Calculated properties

Mn2La3N5 in Immm, #71, (010) face, film 5.6 angstroms in thickness
functional: r²SCAN
remark: not the ground state
density of states within about 0.2 eV of the Fermi level: 0.325 states/eV per atom
spin polarisation near the Fermi level: 48.41 %
largest spin moment on one atom: 2.947 μB

GaNi8Pt2 in C2/m, #12, (110) face, film 6.9 angstroms in thickness
functional: PBEsol
magnetic moment: 0.42 μB/atom

Bi2GeO5 in Cmc2_1, #36
functional: r²SCAN
formation energy: -1.56 eV/atom

CoV2 in I4/mcm, #140
functional: HSE06
formation energy: 0.13 eV/atom